triclinic ordered LiSbSe₀.₅S₁.₅ in P1 | PBEsol (remark: doubtful: the cell and its end members may not have kept one structure) | enthalpy of mixing ΔH_mix from the C2/c end members LiSbS₂ and LiSbSe₂: 6.661 meV atom⁻¹
InGaSe2 in Cm, sheet, 1 layer | LDA | ionisation energy: 5.93 eV
tetragonal Ge₂SnN₄ in I4̄2d | PBE | average volume per atom: 12.8 A^3/atom
monoclinic Sn₃S₂Se₄ in C2/m, two-dimensional crystal, thickness of 2 layers | r2SCAN+D3(BJ) | average nearest-neighbor distance ⟨dNN⟩: 2.633 angstrom | thickness between the outermost atoms: 9.362 angstrom | average layer spacing d_avg: 6.182 angstrom
monoclinic ZnSnSi₂O₇ in C2, B_{Si} center, on 1 of 6 sublattice sites | HSE06+D3(BJ) | computed widest band gap in the vicinity of the Fermi level: 2.778 eV | computed E_LUMO − E_HOMO: 1.878 eV | net μ_spin per cell: 1 Bohr magnetons | largest on-site spin moment: 0.363 Bohr magnetons
monoclinic indium(II) selenide, two-dimensional crystal, 1-layer slab | PET-OMat-S+D3(BJ) (machine-learned potential) | E_form: -0.34 eV/atom
BiSbSTe₂, neutral Sb_{Te} center (next to 1 Bi and 2 Sb) in a sheet, cell size N_atoms = 20 | SCAN | work function Φ: 5.33 eV
trigonal ordered In₀.₇₅Ga₀.₂₅Se in P3m1, neutral V_{In} center (site 2 of 3), 32-atom supercell, referenced to the pure elements | SevenNet-l3i5 (machine-learned potential) (remark: doubtful: it includes the strain energy of another functional's geometry) | E_f: 1.66 eV
Fe2CuNi in P4/mmm, (110) surface, 7.1 Å film | PBE | specific surface energy: 2.02 J/m^2
rhombohedral ordered Ga₀.₈Al₀.₂P₀.₄As₀.₆ in R3m | PET-OMat-S (machine-learned potential) | Voigt–Reuss–Hill shear modulus: 41.98 GPa | Young's modulus (Voigt–Reuss–Hill average): 104.1 GPa | single-crystal elastic constant C11: 129.3 GPa | single-crystal elastic constant C12: 39.18 GPa | single-crystal elastic constant C13: 30.54 GPa | single-crystal elastic constant C33: 139.4 GPa
trigonal In₃NPAs in P3m1, C_{N} center, on 1 of 4 sublattice sites | rSCAN (remark: doubtful: it includes the strain energy of another functional's geometry) | energy of substitution: 1.85 eV
hexagonal CaPd₅ in P6/mmm, Sr_{Ca} center, +1.6% biaxial strain in the (0001) plane, 1/6 doping | PBE | DOS near EF (about ±0.4 eV): 0.837 states/eV per atom
HgCdS2 in Cm, neutral Hg vacancy (site 2 of 3), 36-atom cell, from the pure elements | PET-OMat-S (machine-learned potential) | E_f: 2.39 eV
Cr3Fe3Ir2 in P-6m2, Pt substituting for Fe, 1 in 9 | r2SCAN+SOC | DOS near EF (about ±0.4 eV): 0.956 states/eV per atom
rock salt indium monophosphide, (1 1 0)-oriented surface, 3.9 Å slab | PBEsol | average nearest-neighbor distance ⟨dNN⟩: 2.530 angstrom | z_max − z_min of the slab's atomic positions: 2.171 angstrom | smallest interatomic separation: 2.530 angstrom
Si in C2/m, neutral Si vacancy (site 2 of 4), 48-atom cell, from the pure elements | EDIP (force field) | E_f: 2.87 eV
rhombohedral CoNiCu₄ in R3̄m, neutral Co_{Ni} center, cell size N_atoms = 24 | PBEsol | DOS near EF (about ±0.4 eV): 1.117 states/eV per atom | spin polarisation near the Fermi level: -53.86 % | net μ_spin per cell: 7.554 Bohr magnetons | largest on-site spin moment: 1.427 Bohr magnetons
VMoN2 in P-6m2, (11-20) surface, 4.2 Å film | PBEsol | average nearest-neighbor distance ⟨dNN⟩: 1.900 angstrom | z_max − z_min of the slab's atomic positions: 2.886 angstrom | smallest interatomic separation: 1.847 angstrom
rhombohedral W₂CTa in R3̄m, Bi_{Ta} center, on 1 of 7 sublattice sites | r2SCAN | cell length a: 3.039 angstrom | length of lattice vector c: 21.20 angstrom | mean dopant–neighbour distance over the 12 closest atoms: 3.009 angstrom | change in cell volume per atom: 0.693 %
monoclinic SnSiGeN₄ in Pm | r2SCAN | average electron effective mass: 0.29 mₑ
wurtzite gallium(III) antimonide, (112̄0)-oriented surface, 12.8 Å slab | PBE0+D3(BJ)-ATM | electron affinity: 3.40 eV [expt.: GaSb (cubic, F-43m): electron affinity 4.06 eV (300 K)]
CuAsS, (001) film, about 11 Å thick, with Li for the outermost As | PBEsol | work function Φ: 4.45 eV
monoclinic ordered Hf₀.₅Zr₀.₅O₂ in Pc, (0 1 0)-oriented surface, 10.5 Å slab | LDA (remark: doubtful: the cells may differ in a second way, such as a distortion that only some of them made, so their differences needn't come from the stated change) | electron affinity: 3.72 eV
monoclinic ordered WS₁.₅Se₀.₅ in Cm, two-dimensional crystal, thickness of 5 layers | PBE (remark: doubtful: it includes the strain energy of another functional's geometry) | cleavage energy Ecl: -0.09 J/m^2